First-principles data

Crystal & Symmetry & Case & Theory & Remark & Result \\
\hline
Ba2 Hf1 O6 Zr1 & No. 123 & neutral Hf on the Ba site (Hf(Ba)), calculated in a cell of 30 atoms & PBEsol & doubtful: the moment doesn't fit the electron count, so bands are partly filled on this k-mesh & total magnetization of the cell 0.999 Bohr magnetons; maximum site-projected spin moment 0.491 Bohr magnetons \\
rock salt sodium hydride & - & Sn substituting for Na (Sn(Na)), 1 of 16 replaced & r2SCAN & - & total magnetization of the cell 0.999 Bohr magnetons; maximum site-projected spin moment 0.229 Bohr magnetons \\
aluminum oxide & No. 58 & P substituting for O (P(O)) (2-fold site), with 8.33% phosphorus & PBEsol & - & total magnetization of the cell 1 Bohr magnetons; maximum site-projected spin moment 0.856 Bohr magnetons \\
silver tetrafluoroaurate & No. 140 & O substituting for F (O(F)), with 6.25% oxygen & PBE & - & total magnetization of the cell 1 Bohr magnetons; maximum site-projected spin moment 0.222 Bohr magnetons \\
Ga4Se3S & P3m1 & As substituting for S, 1 in 4 & PBE+D4 & doubtful: the moment doesn't fit the electron count, so bands are partly filled on this k-mesh & total magnetization of the cell 0.550 Bohr magnetons; maximum site-projected spin moment 0.111 Bohr magnetons \\
KAuF4 & I4/mcm & neutral F vacancy, 24-atom cell & PBE+D3(BJ) & - & total magnetization of the cell 1 Bohr magnetons; maximum site-projected spin moment 0.571 Bohr magnetons \\
Ge1 Mg2 O6 Si1 & No. 146 & neutral Mg vacancy (V(Mg)) (site 1 of 2), calculated in a cell of 40 atoms & PBE+D3(BJ) & - & total magnetization of the cell 2 Bohr magnetons; maximum site-projected spin moment 0.246 Bohr magnetons \\
Ge1 N4 Si2 & No. 6 & Al substituting for Ge (Al(Ge)) (site 2 of 2), 1 of 4 replaced & PBEsol & doubtful: the moment doesn't fit the electron count, so bands are partly filled on this k-mesh & total magnetization of the cell 0.652 Bohr magnetons; maximum site-projected spin moment 0.118 Bohr magnetons \\
vanadium diselenide & No. 164 & Sb substituting for Se (Sb(Se)), biaxial ε∥ = +1.5% on (0001), doping level 1/16 & LDA & doubtful & total magnetization of the cell 1.646 Bohr magnetons \\
Mo1 S1 Te1 & No. 164 & neutral Te vacancy (V(Te)), 24-atom supercell, -0.8% in-plane biaxial strain, (0001)-oriented in the ordered crystal's frame & LDA & doubtful & total magnetization of the cell 0.002 Bohr magnetons \\
1T-HfS2 & P-3m1 & neutral H interstitial, 27-atom cell & PBE+D3(BJ) & doubtful & total magnetization of the cell 0.347 Bohr magnetons; maximum site-projected spin moment 0.024 Bohr magnetons \\
TiSn2S4Se2 & P3m1 & Al substituting for Sn (next to 3 S and 3 Se), 12.5% Al & HSE06 & doubtful & total magnetization of the cell 0.000 Bohr magnetons; maximum site-projected spin moment 0.000 Bohr magnetons \\